Computed values

ωB97M-V//r²SCAN+rVV10 run on a-HfOF₂, reaction Hf* + 4 F* + 3 Hhfac(g) → Hf vacancy + HfF(hfac)3(g) + 3 HF(g) at a top Hf atom (originally bonded to 6 F), 1.39 nm² cell (remark: r2SCAN+rVV10 missed its lab check on which materials etch; one site of one small amorphous model) finished: overall reaction energy per atom removed = 2.30 eV
LC-ωPBE-D3(BJ)/SMD//B3LYP-D4 run on the aqueous cleavage of the Si-N bond of SiF-NH at a corner of the cage Si4(NH)6, whose other corners bear H (a cluster model of silicon nitride) by HF, 3 further explicit waters, etchant at 1 mol/L, an alternative to the lowest path found, associative path (remark: this method missed its lab check; ωB97M-V's Si-N barriers are far below those from measured etch rates) finished: Gibbs energy barrier at 25 °C (largest rise from the reactants or any minimum reached first) = 41.2 kJ/mol
PBE0-D3(BJ)//ωB97X-D3(BJ) run on gas-phase dissociative ionization e⁻ + AuCl(CNMe) → Au(CNMe)⁺ + Cl + 2 e⁻, CNMe: methyl isocyanide (remark: not checked against measurements) finished: thermochemical threshold energy at 0 K = 11.13 eV
r²SCAN+rVV10 run on Ru(0001) with 1.0×10¹⁴ cm⁻² Cl adsorbed on the terrace, etch step *RuOCl2 + *Cl → RuOCl3(g) (the Ru is an adatom, and takes Cl from the terrace), 1.01 nm² cell (remark: not checked against measurements; the open-shell product is less sure) finished: reaction energy (to the separated products) = 6.52 eV, desorption energy of the gaseous product (from its lowest adsorbed form found) = 6.34 eV
optB88-vdW//rev-vdW-DF2 run on reaction Ta(N(CH3)2)* → Ta(CH3NCH2)* + H* on Al-terminated Al3Ta(110) (remark: the same calculation in rev-vdW-DF2 missed its lab check; the barrier may be too low, as DFT didn't follow the whole path) finished: activation barrier from the adsorbed reactant = 0.48 eV
r²SCAN+rVV10 run on rock salt AlN with Y on 4.17% of the cation sites, stress-free, one quasi-random Al46Y2N48 cell finished: mean Bader charge of Al = 2.54 e, mean Bader charge of Y = 1.96 e, mean Bader charge of N = -2.52 e
rev-vdW-DF2 run on AlMe2Cl adsorbed on bare CoSi2(111), ending in a Si-Co-Si trilayer, coverage 0.91 per nm², intact (remark: not checked against measurements; at best metastable, as a reacted form is lower in r2SCAN+rVV10) finished: adsorption energy (against half a free [AlMe2Cl]2 molecule) = -0.53 eV
HSE06-D3(BJ)//r²SCAN+rVV10 run on uncovered GaN (101̄0) crystal face, etch step *NH2 + *NH → *N + NH3(g) (NH3 forming from NH2 and a neighbouring NH; once the site has reacted with 3 HF), 0.99 nm² cell (remark: not checked against measurements; may include halogens' moves to other cations; other bonds change too; the initial surface may have a lower form) finished: reaction energy (to the separated products, at the best site found) = 2.69 eV
DD-r²SCAN run on diamond-cubic Ge, Hᵢ-C_{Ge} complex, net spin 1 μB at charge 0 and 0 μB at charge -1, in a metastable form at charge -1 (remark: from an extrapolated curve; such barriers missed their lab check, and real ones can be far lower) finished: classical capture barrier from the configuration-coordinate curves (hole capture at charge -1) = 0.09 eV
HSE06 on r²SCAN+rVV10 geometries run on tetragonal PbTiO₃ with Al replacing Ti at the 180° domain wall on (100), with a and b clamped to SrTiO3, charge -1, defect at (0.5, 0.5, 0.5) of the non-polar parent's cell, one defect per 65 Å² of wall, wall moving held flat (remark: not checked against measurements; uncorrected for its images' field, which can attract the wall; may not be converged with the cell's length) finished: barrier for the wall to step through the defect (easier direction) = 0.293 eV, barrier for the wall to step through the defect (harder direction) = 0.294 eV, highest overall climb for the wall to pass the defect (easier direction) = 0.539 eV, highest overall climb for the wall to pass the defect (harder direction) = 0.540 eV
r²SCAN+rVV10 run on SiMe3(NMe2) adsorbed on diamond(100)-(2×1), with one H on each dimer atom, coverage 0.99 per nm², intact finished: shortest nonbonded distance from adsorbate H to surface H = 2.27 Å
scalar-relativistic r²SCAN run on isolated neutral Mg–Hf atom pair, lowest electronic state found, head-on collision, by centre-of-mass energy (remark: not checked against measurements; lacks spin-orbit coupling, which matters here) finished: distance of closest approach (at 1 eV) = 2.267 Å, distance of closest approach (at 3 eV) = 2.008 Å, distance of closest approach (at 10 eV) = 1.637 Å, distance of closest approach (at 30 eV) = 1.320 Å, distance of closest approach (at 100 eV) = 1.014 Å